Simulation summary

When monoclinic Ag2CuF6 (space group #14) is calculated with r²SCAN, the computed smallest direct band-gap energy E_g,dir is 0.05 eV. When rhombohedral Ba4IrO6 (space group #167) is calculated with r²SCAN, the computed smallest direct band-gap energy E_g,dir is 0.36 eV. When Y2FeSbO7 (space group Imma) is calculated with r2SCAN+U, the computed smallest direct band-gap energy E_g,dir is 2.59 eV and the computed electronic band gap E_g with SOC included is 2.43 eV. We ran r²SCAN on monoclinic AgRh(SO4)2 (space group #12) and found that its computed smallest direct band-gap energy E_g,dir is 1.66 eV. When monoclinic PbCo2(HPO3)3 (space group #8) is calculated with r2SCAN+U, the computed smallest direct band-gap energy E_g,dir is 3.53 eV and the computed electronic band gap E_g with SOC included is 3.50 eV. We ran r²SCAN on rhombohedral Y3AlO6 (space group #148) and found that its computed smallest direct band-gap energy E_g,dir is 5.27 eV. We ran r²SCAN on brannerite-type CdV2O6 (space group #12) and found that its computed smallest direct band-gap energy E_g,dir is 2.62 eV. We ran r2SCAN+rVV10 on Ga(NH3)F3 (space group Aem2) and found that its computed smallest direct band-gap energy E_g,dir is 6.46 eV. When orthorhombic Sr2Fe3O3Se2 (space group #55) is calculated with r²SCAN, the computed smallest direct band-gap energy E_g,dir is 0.91 eV. When K2CuNbS4 (space group Fddd) is calculated with r2SCAN+rVV10, the computed smallest direct band-gap energy E_g,dir is 2.41 eV. We ran r²SCAN on monoclinic Li2SeO4·H2O (space group #4) and found that its computed smallest direct band-gap energy E_g,dir is 5.10 eV. We ran r2SCAN+rVV10 on (H3O)Al(H5O2)F5·2H2O (space group Pc) and found that its computed smallest direct band-gap energy E_g,dir is 7.10 eV. We ran r²SCAN on monoclinic KLuW2O8 and found that its computed smallest direct band-gap energy E_g,dir is 4.01 eV and its computed electronic band gap E_g with SOC included is 3.94 eV. When rhombohedral MgZnSeS (space group #160) is calculated with r²SCAN, the computed smallest direct band-gap energy E_g,dir is 2.53 eV. We ran r²SCAN on orthorhombic BaYAgS3 (space group #63) and found that its computed smallest direct band-gap energy E_g,dir is 2.24 eV. When Ba2ZnIrO6 (space group Fm-3m) is calculated with r²SCAN, the computed smallest direct band-gap energy E_g,dir is 0.78 eV and the computed electronic band gap E_g with SOC included is 0.64 eV. When monoclinic Ca2MgMoO6 (space group #14) is calculated with r²SCAN, the computed smallest direct band-gap energy E_g,dir is 3.04 eV. When TiNb3O6 (space group R-3) is calculated with r2SCAN+U, the computed smallest direct band-gap energy E_g,dir is 0.94 eV. When BaAg2Hg2O4 (space group P4/nbm) is calculated with r²SCAN, the computed smallest direct band-gap energy E_g,dir is 1.85 eV and the computed electronic band gap E_g with SOC included is 1.39 eV. We ran r²SCAN on PbCuAsO4 (space group P-1) and found that its computed smallest direct band-gap energy E_g,dir is 2.31 eV and its computed electronic band gap E_g with SOC included is 2.03 eV. When rhombohedral LiSr3RuO6 (space group #167) is calculated with r²SCAN, the computed smallest direct band-gap energy E_g,dir is 1.62 eV. We ran r²SCAN on monoclinic Nd2HgO4 (space group #12) (remark: 4f levels left out) and found that its computed smallest direct band-gap energy E_g,dir is 2.85 eV, its computed electronic band gap E_g with SOC included is 2.78 eV and its computed min. direct gap (incl. SOC) is 2.85 eV. We ran r²SCAN on orthorhombic Ga2SnO4 (space group #40) and found that its computed smallest direct band-gap energy E_g,dir is 3.52 eV and its computed electronic band gap E_g with SOC included is 3.47 eV. When monoclinic Ba2Ag(BO3)2 (space group #12) is calculated with r²SCAN, the computed smallest direct band-gap energy E_g,dir is 0.66 eV.